Relaxed structures from a DFT study of the step HfCl3* → HfCl2* + Cl* (earlier: HfCl4 dissociates at its bond to Cl) on bare Si(100), with buckled dimers (p(2×2))

They can include metastable forms, forms that only their symmetry keeps from distorting, and reference structures, such as a clean host or a free molecule. Many lattices were held, and may come from another functional. Learned potentials proposed many of the starting structures, and made any amorphous part.

A slab (4 Cl, 16 H, 1 Hf and 56 Si atoms), relaxed in r2SCAN+rVV10 with the first 32 atoms held:
77
Lattice="10.8715 0 0 0 10.8715 0 0 0 22" pbc="T T F"
H 0.814 0.798 4.757
H 6.227 0.815 4.75
H 1.92 1.904 4.757
H 7.338 1.927 4.75
H 3.515 3.532 4.757
H 8.969 3.509 4.75
H 4.622 4.638 4.757
H 10.08 4.62 4.75
H 6.25 6.233 4.757
H 0.791 6.251 4.75
H 7.356 7.339 4.757
H 1.903 7.362 4.75
H 3.533 8.945 4.75
H 8.951 8.968 4.757
H 4.644 10.056 4.75
H 10.057 10.074 4.757
Si 0 0 5.678
Si 5.436 0 5.678
Si 2.718 2.718 5.678
Si 8.154 2.718 5.678
Si 0 5.436 5.678
Si 5.436 5.436 5.678
Si 2.718 8.154 5.678
Si 8.154 8.154 5.678
Si 4.077 1.359 7.037
Si 9.513 1.359 7.037
Si 1.359 4.077 7.037
Si 6.795 4.077 7.037
Si 4.077 6.795 7.037
Si 9.513 6.795 7.037
Si 1.359 9.513 7.037
Si 6.795 9.513 7.037
Si 8.128 0.025 8.395
Si 5.458 2.69 8.389
Si 10.853 2.739 8.39
Si 8.187 5.404 8.39
Si 2.69 5.463 8.391
Si 0.01 8.143 8.396
Si 5.418 8.172 8.394
Si 2.751 10.846 8.393
Si 1.37 1.361 9.656
Si 4.073 4.073 9.653
Si 6.807 6.783 9.655
Si 9.501 9.523 9.687
Si 6.79 1.36 9.837
Si 9.52 4.068 9.84
Si 1.348 6.808 9.825
Si 4.088 9.511 9.839
Si 10.866 0.034 10.987
Si 2.706 2.734 10.978
Si 5.461 5.405 10.955
Si 8.111 8.173 11
Si 8.166 2.701 11.239
Si 0 5.45 11.232
Si 2.72 8.146 11.225
Si 5.445 10.866 11.25
Si 4.175 6.681 12.404
Si 9.547 1.24 12.506
Si 3.994 1.438 12.452
Si 1.439 4.031 12.478
Si 6.732 4.136 12.463
Si 9.404 6.839 12.489
Si 6.909 9.486 12.527
Si 1.329 9.612 12.477
Si 10.123 8.912 13.256
Si 2.18 0.571 13.648
Si 7.552 5.986 13.636
Si 0.463 2.247 13.666
Si 4.928 3.228 13.656
Si 5.897 7.725 13.743
Si 3.198 4.928 13.767
Si 8.562 10.474 13.921
Hf 4.047 6.82 15.365
Cl 5.503 2.589 15.544
Cl 10.821 2.813 15.593
Cl 2.387 8.365 15.794
Cl 5.041 5.904 17.222

A slab (4 Cl, 16 H, 1 Hf and 56 Si atoms), relaxed in rev-vdW-DF2 with the first 32 atoms held:
77
Lattice="10.8715 0 0 0 10.8715 0 0 0 22" pbc="T T F"
H 0.814 0.798 4.757
H 6.227 0.815 4.75
H 1.92 1.904 4.757
H 7.338 1.927 4.75
H 3.515 3.532 4.757
H 8.969 3.509 4.75
H 4.622 4.638 4.757
H 10.08 4.62 4.75
H 6.25 6.233 4.757
H 0.791 6.251 4.75
H 7.356 7.339 4.757
H 1.903 7.362 4.75
H 3.533 8.945 4.75
H 8.951 8.968 4.757
H 4.644 10.056 4.75
H 10.057 10.074 4.757
Si 0 0 5.678
Si 5.436 0 5.678
Si 2.718 2.718 5.678
Si 8.154 2.718 5.678
Si 0 5.436 5.678
Si 5.436 5.436 5.678
Si 2.718 8.154 5.678
Si 8.154 8.154 5.678
Si 4.077 1.359 7.037
Si 9.513 1.359 7.037
Si 1.359 4.077 7.037
Si 6.795 4.077 7.037
Si 4.077 6.795 7.037
Si 9.513 6.795 7.037
Si 1.359 9.513 7.037
Si 6.795 9.513 7.037
Si 8.129 0.016 8.41
Si 5.465 2.688 8.398
Si 10.859 2.73 8.405
Si 8.187 5.406 8.402
Si 2.694 5.468 8.402
Si 0.012 8.14 8.409
Si 5.409 8.178 8.402
Si 2.749 10.845 8.408
Si 1.363 1.345 9.696
Si 4.066 4.059 9.666
Si 6.798 6.788 9.671
Si 9.51 9.517 9.72
Si 6.788 1.354 9.857
Si 9.526 4.069 9.851
Si 1.361 6.819 9.85
Si 4.086 9.512 9.867
Si 2.719 2.717 11.008
Si 5.443 5.415 10.978
Si 8.087 8.18 11.038
Si 10.867 0.012 11.059
Si 0.028 5.431 11.246
Si 5.416 0.022 11.288
Si 8.199 2.677 11.252
Si 2.699 8.177 11.28
Si 3.906 1.387 12.522
Si 1.441 3.999 12.511
Si 6.719 4.066 12.477
Si 4.157 6.693 12.453
Si 9.497 6.877 12.522
Si 9.564 1.245 12.571
Si 6.917 9.55 12.563
Si 1.408 9.707 12.593
Si 7.454 6.11 13.304
Si 10.171 8.986 13.304
Si 0.538 2.181 13.728
Si 4.906 3.184 13.687
Si 3.191 4.911 13.823
Si 5.865 7.798 13.794
Si 2.287 0.504 14.038
Si 8.544 10.511 14.024
Hf 4.066 6.76 15.438
Cl 5.568 2.556 15.572
Cl 10.767 2.911 15.598
Cl 2.364 8.239 15.923
Cl 5.109 5.794 17.25

A slab (4 Cl, 16 H, 1 Hf and 56 Si atoms), relaxed in PBEsol with the first 32 atoms held:
77
Lattice="10.8715 0 0 0 10.8715 0 0 0 22" pbc="T T F"
H 0.814 0.798 4.757
H 6.227 0.815 4.75
H 1.92 1.904 4.757
H 7.338 1.927 4.75
H 3.515 3.532 4.757
H 8.969 3.509 4.75
H 4.622 4.638 4.757
H 10.08 4.62 4.75
H 6.25 6.233 4.757
H 0.791 6.251 4.75
H 7.356 7.339 4.757
H 1.903 7.362 4.75
H 3.533 8.945 4.75
H 8.951 8.968 4.757
H 4.644 10.056 4.75
H 10.057 10.074 4.757
Si 0 0 5.678
Si 5.436 0 5.678
Si 2.718 2.718 5.678
Si 8.154 2.718 5.678
Si 0 5.436 5.678
Si 5.436 5.436 5.678
Si 2.718 8.154 5.678
Si 8.154 8.154 5.678
Si 4.077 1.359 7.037
Si 9.513 1.359 7.037
Si 1.359 4.077 7.037
Si 6.795 4.077 7.037
Si 4.077 6.795 7.037
Si 9.513 6.795 7.037
Si 1.359 9.513 7.037
Si 6.795 9.513 7.037
Si 8.127 0.018 8.396
Si 5.466 2.687 8.385
Si 10.86 2.728 8.393
Si 8.19 5.403 8.389
Si 2.694 5.468 8.388
Si 0.013 8.139 8.397
Si 5.407 8.18 8.388
Si 2.752 10.843 8.395
Si 4.064 4.057 9.642
Si 6.793 6.784 9.643
Si 1.368 1.344 9.674
Si 9.508 9.518 9.693
Si 6.788 1.354 9.834
Si 9.526 4.066 9.828
Si 1.362 6.816 9.826
Si 4.087 9.512 9.845
Si 5.443 5.41 10.946
Si 10.87 0.007 11.026
Si 2.718 2.718 10.981
Si 8.088 8.175 10.997
Si 8.199 2.675 11.219
Si 0.031 5.425 11.208
Si 2.703 8.171 11.242
Si 5.416 0.026 11.254
Si 6.711 4.054 12.437
Si 4.162 6.695 12.41
Si 9.567 1.243 12.525
Si 3.905 1.388 12.482
Si 1.439 3.996 12.476
Si 9.499 6.873 12.462
Si 6.927 9.554 12.504
Si 1.417 9.702 12.543
Si 7.431 6.129 13.17
Si 10.164 8.998 13.186
Si 4.891 3.194 13.646
Si 0.546 2.168 13.68
Si 5.88 7.801 13.719
Si 3.191 4.917 13.765
Si 8.56 10.495 13.946
Si 2.278 0.504 13.964
Hf 4.103 6.758 15.354
Cl 5.514 2.596 15.537
Cl 10.804 2.838 15.563
Cl 2.472 8.29 15.84
Cl 5.129 5.821 17.173
